First-principles data

r2SCAN+rVV10 with HSE06 band edges gives K on Rb's site in Rb2PtCl6 in Fm-3m (in the growth that favours it most) a formation energy with Fermi level in mid gap of 0.13 eV. r2SCAN+rVV10 with HSE06 band edges gives N_O in β-vanadia (Wyckoff position 2e at (0.44, 0.25, 0.32)) (remark: further charges may be stable) a unpaired electrons (charge +3) of 0.00, a unpaired electrons (charge +2) of 1 and a unpaired electrons (charge -1) of 0.00. r2SCAN with HSE06 band edges gives Sn on Bi's site in Bi2Si2O7 in C2/m (in the growth that favours it most) a formation energy with Fermi level at valence band top (charge +1) of -1.54 eV and a formation energy with Fermi level at valence band top (charge -1) of 3.01 eV. r2SCAN with HSE06 band edges predicts that Zr_Y in monoclinic yttrium cyanamide (Y2(CN2)3) in C2/m (atomic chemical potentials pinned by the products of host decomposition) (remark: further charges may be stable) has a formation energy with Fermi level at valence band top (charge +1) of -0.32 eV and a formation energy with Fermi level at valence band top (charge 0) of 2.27 eV. r²SCAN predicts that the (110) surface of La2Pd3Al5 in Ibam (ending in La over Pd and, on the other side, ending in PdAl over 2 Al) has a mean surface energy of 1.37 J/m² and a mean tensile surface stress averaged over directions of 0.9 N/m. r2SCAN+rVV10 predicts that V_Ni× in orthorhombic NiBi3 in Pnma (in the nickel-rich limit) has a unrelaxed formation energy of 0.50 eV and a change of net moment of 0.0 μB. HSE gives the (011) monoclinic CuAu2F8 surface in P21/c (top layer F, then F, Au and F, from the bulk band edges) an ionization energy of 10.16 eV. r2SCAN+rVV10 with HSE06 band edges predicts that Te_Se in tetragonal Mg2TeSe in I-42d has a transition level above valence band (+1/0) of 0.22 eV and a transition level below conduction band (+1/0) of 3.05 eV.